Simulation summary

| crystal | functional | remark | per-path rate constant for hopping in the lowest-barrier direction at 25 °C [s⁻¹] | per-path rate constant for hopping in the lowest-barrier direction at 100 °C [s⁻¹] | per-path rate constant for hopping in the lowest-barrier direction at 250 °C [s⁻¹] | per-path rate constant for hopping in the lowest-barrier direction at 400 °C [s⁻¹] |
|---|---|---|---|---|---|---|
| a single Ir adatom on Cu(100) under 1.5% of biaxial tension | transition-state theory on r2SCAN+rVV10 | not checked against measurements | 6e-08 | 0.00055 | 18 | 5700 |